Computed values

AlN(0001), with NH2 on three in four of the top Al atoms and NH3 on the rest, C atom (in C4HF5; bonded to H and 2 C) of reacted hexafluorobutadiene (split into C4HF5 (with H from the slab, on N) and F (with no bond to the surface)), coverage 1.00 per nm² | r2SCAN+rVV10 (remark: the slab has an unscreened polarization field; other products may be lower) | bonded C–H distance 1.08 Å | d_min(C–C) 1.32 Å | d_max(C–C) 1.51 Å | vertical position with respect to the top non-H surface atom prior to adsorption 2.3 Å
SiO2 on Si0.75Ge0.25(001) strained to Si, Si atom (bonded to 1 H at 1.53 Å, 2 O at 1.67 to 1.68 Å and 2 Si at 2.37 to 2.58 Å; bonded to the added H; 0.4 Å into the Si0.75Ge0.25 from the interface) at interstitial H (charge -1; 0.7 Å into the amorphous SiO2 from the interface) in a stack | HSE (remark: one small model of the interface; the alloy is an ordered stand-in) | ground-state IAO charge of Si 1.02 e
beta-SiB3 | optB88-vdW//rev-vdW-DF2 (remark: not checked against measurements) | Gibbs free energy of formation at 200 °C (harmonic approximation) -0.044 eV per atom | Gibbs free energy of formation at 300 °C (harmonic approximation) -0.044 eV per atom | Gibbs free energy of formation at 400 °C (harmonic approximation) -0.044 eV per atom
Si–Si scission by 2 HF(aq) in Si(SiH3)(OH)2-SiH3 (Si cluster model), microsolvated by 3 additional H2O, c(preassociated etchant) = 1 mol/L, associative path | ωB97M-V/C-PCM//B3LYP-D4 (remark: this method missed its lab check) | ΔG(separated reactants → reactant complex) at 25 °C 33.6 kJ mol⁻¹ | first transition-state Gibbs energy referenced to infinitely separated reactants (silicon–fluorine bond formation and 3 hydrogen transfers, 25 °C) 72.2 kJ mol⁻¹ | free energy ΔG of the reaction intermediate referenced to infinitely separated reactants (adduct, 25 °C) 51.7 kJ mol⁻¹ | Gibbs energy at 25 °C of the second activated complex (Si–Si bond scission and 3 hydrogen transfers) taking the separated reactants as zero 85.1 kJ mol⁻¹ | free energy of the product complex with respect to the isolated reactants at 25 °C -111.1 kJ mol⁻¹